hexagonal intermetallic YPt2Al3 (space group P6/mmm), Cd dopant on an Al site (CdAl), 1-in-18 replacement by r2SCAN -> lattice constant a 5.384 Å, c 4.197 Å, average distance from the impurity site to the 8 nearest atoms 2.736 Å, relative change in volume per atom 0.939 %
cubic KTaO3, Zn dopant on a Ta site (ZnTa), 1-in-8 replacement by r2SCAN -> lattice constant a 3.999 Å, average distance from the impurity site to the 6 nearest atoms 2.064 Å, relative change in volume per atom 0.671 %